Relaxed structures from a DFT study of gaseous MoO2(NH2)(iPr-amd); name: amido(N,N'-diisopropylacetamidinato)dioxomolybdenum

They can include metastable forms and fragments. An ion may have rearranged or come apart. Learned potentials proposed many of the starting structures.

The neutral form of MoO2(NH2)(iPr-amd) (8 C, 19 H, 1 Mo, 3 N and 2 O atoms, singlet), relaxed in ωB97X-D3(BJ):
33
pbc="F F F"
Mo -1.078 0.511 -1.374
O -2.462 -0.405 -1.617
O -1.389 2.152 -1.165
N -0.234 0.473 -3.136
H -0.246 -0.328 -3.749
H 0.408 1.18 -3.463
C -1.281 2.024 2.354
C -1.751 0.632 1.923
C -3.234 0.624 1.561
N -0.988 0.173 0.774
C 0.214 -0.342 0.76
C 1.005 -0.769 1.964
N 0.645 -0.427 -0.505
C 1.894 -1.056 -0.913
C 1.626 -2.249 -1.831
C 2.84 -0.038 -1.552
H -1.397 2.73 1.517
H -1.869 2.39 3.211
H -0.218 2.011 2.646
H -1.597 -0.077 2.758
H -3.429 1.331 0.74
H -3.845 0.92 2.428
H -3.549 -0.376 1.227
H 1.219 -1.848 1.913
H 0.458 -0.564 2.891
H 1.967 -0.236 1.994
H 2.389 -1.443 -0.006
H 0.954 -2.973 -1.344
H 1.15 -1.916 -2.765
H 2.565 -2.764 -2.091
H 2.401 0.363 -2.478
H 3.027 0.803 -0.868
H 3.805 -0.505 -1.803

The cation of MoO2(NH2)(iPr-amd) (8 C, 19 H, 1 Mo, 3 N and 2 O atoms, charge +1, doublet), relaxed in ωB97X-D3(BJ):
33
pbc="F F F"
Mo -1.077 0.509 -1.479
O -2.459 -0.414 -1.58
O -1.415 2.124 -1.231
N -0.273 0.434 -3.216
H -0.413 -0.322 -3.875
H 0.193 1.22 -3.651
C -1.238 2.039 2.331
C -1.733 0.641 1.911
C -3.208 0.64 1.519
N -0.933 0.235 0.773
C 0.261 -0.362 0.811
C 1.015 -0.809 2.021
N 0.662 -0.482 -0.454
C 1.924 -1.097 -0.858
C 1.629 -2.239 -1.831
C 2.823 -0.014 -1.464
H -1.363 2.751 1.502
H -1.84 2.382 3.185
H -0.181 2.024 2.636
H -1.558 -0.069 2.737
H -3.398 1.372 0.72
H -3.816 0.915 2.393
H -3.528 -0.351 1.17
H 1.167 -1.899 1.992
H 0.477 -0.555 2.942
H 2.004 -0.328 2.048
H 2.413 -1.506 0.039
H 0.952 -2.983 -1.384
H 1.179 -1.857 -2.758
H 2.57 -2.745 -2.09
H 2.367 0.404 -2.373
H 3.009 0.802 -0.75
H 3.79 -0.46 -1.735

The anion of MoO2(NH2)(iPr-amd) (8 C, 19 H, 1 Mo, 3 N and 2 O atoms, charge -1, doublet), relaxed in ωB97X-D3(BJ):
33
pbc="F F F"
Mo -0.465 0.484 -1.848
O -0.942 -0.78 -2.92
O -1.508 1.853 -1.943
N 1.433 0.987 -2.287
H 1.65 1.414 -3.179
H 1.96 1.445 -1.554
C 0.244 3.444 0.533
C -0.229 2.162 1.222
C -1.728 2.235 1.542
N 0.045 1.046 0.349
C 0.207 -0.208 0.727
C 0.45 -0.674 2.147
N 0.114 -1.029 -0.303
C 0.327 -2.457 -0.285
C -1.007 -3.183 -0.5
C 1.337 -2.831 -1.374
H -0.268 3.536 -0.438
H 0.026 4.334 1.149
H 1.329 3.403 0.345
H 0.329 2.065 2.178
H -2.287 2.305 0.596
H -1.97 3.108 2.175
H -2.057 1.324 2.069
H -0.35 -1.361 2.467
H 0.486 0.169 2.849
H 1.403 -1.222 2.213
H 0.741 -2.772 0.694
H -1.714 -2.943 0.312
H -1.446 -2.841 -1.45
H -0.871 -4.279 -0.533
H 0.949 -2.501 -2.35
H 2.294 -2.312 -1.204
H 1.517 -3.92 -1.398

The neutral form of MoO(NH2)(iPr-amd) (8 C, 19 H, 1 Mo, 3 N and 1 O atoms, singlet), relaxed in ωB97X-D3(BJ):
32
pbc="F F F"
Mo 0.119 -0.594 1.712
O 0.999 -1.872 2.31
N -0.979 0.538 2.872
H -1.545 1.346 2.648
H -1.037 0.361 3.868
C -1.266 -2.616 -1.799
C -1.796 -1.554 -0.832
C -2.699 -2.166 0.234
N -0.688 -0.873 -0.179
C 0.057 0.095 -0.708
C -0.181 0.779 -2.027
N 1.026 0.418 0.144
C 1.954 1.529 -0.012
C 3.275 1.149 0.651
C 1.371 2.81 0.589
H -2.093 -3.144 -2.301
H -0.662 -3.354 -1.247
H -0.625 -2.166 -2.573
H -2.394 -0.82 -1.404
H -2.132 -2.894 0.836
H -3.078 -1.391 0.917
H -3.554 -2.681 -0.23
H -0.264 1.866 -1.887
H -1.09 0.411 -2.517
H 0.675 0.593 -2.693
H 2.137 1.69 -1.09
H 3.107 0.94 1.719
H 3.694 0.241 0.192
H 4.011 1.964 0.563
H 2.073 3.653 0.489
H 1.16 2.652 1.658
H 0.426 3.09 0.095

The cation of MoO(NH2)(iPr-amd) (8 C, 19 H, 1 Mo, 3 N and 1 O atoms, charge +1, doublet), relaxed in ωB97X-D3(BJ):
32
pbc="F F F"
Mo 0.317 -0.705 1.473
O 1.34 -1.966 1.216
N -0.224 -0.387 3.27
H -0.853 0.352 3.57
H 0.079 -0.942 4.064
C -1.476 -2.302 -1.565
C -2.087 -1.256 -0.633
C -2.925 -1.884 0.475
N -1.03 -0.452 -0.007
C -0.333 0.549 -0.559
C -0.616 1.174 -1.883
N 0.67 0.873 0.265
C 1.79 1.788 0.004
C 2.783 1.15 -0.966
C 2.43 2.141 1.341
H -2.267 -2.906 -2.032
H -0.815 -2.98 -1.001
H -0.887 -1.837 -2.369
H -2.723 -0.567 -1.214
H -2.311 -2.574 1.08
H -3.349 -1.116 1.138
H -3.753 -2.467 0.048
H -0.166 2.172 -1.954
H -1.699 1.244 -2.051
H -0.19 0.542 -2.678
H 1.368 2.705 -0.441
H 3.185 0.215 -0.544
H 2.315 0.919 -1.935
H 3.625 1.832 -1.153
H 3.248 2.861 1.198
H 2.859 1.241 1.815
H 1.696 2.587 2.029

The anion of MoO(NH2)(iPr-amd) (8 C, 19 H, 1 Mo, 3 N and 1 O atoms, charge -1, doublet), relaxed in ωB97X-D3(BJ):
32
pbc="F F F"
Mo -1.07 -1.414 0.593
O -2.467 -2.395 0.583
N 0.189 -1.493 2.198
H 0.119 -0.941 3.043
H 0.651 -2.366 2.428
C -0.262 1.93 2.322
C -1.12 1.947 1.051
C -2.601 2.089 1.406
N -0.968 0.742 0.266
C 0.007 0.532 -0.609
C 1.178 1.468 -0.816
N -0.094 -0.678 -1.168
C 0.892 -1.238 -2.075
C 2.135 -1.749 -1.338
C 0.217 -2.372 -2.848
H -0.588 1.098 2.965
H 0.801 1.77 2.088
H -0.364 2.876 2.884
H -0.829 2.831 0.447
H -3.209 2.183 0.492
H -2.928 1.176 1.931
H -2.784 2.966 2.051
H 0.869 2.517 -0.707
H 1.629 1.334 -1.809
H 1.952 1.263 -0.059
H 1.208 -0.467 -2.808
H 2.844 -2.234 -2.033
H 1.817 -2.475 -0.573
H 2.662 -0.933 -0.819
H -0.638 -1.988 -3.426
H -0.171 -3.108 -2.125
H 0.922 -2.87 -3.536
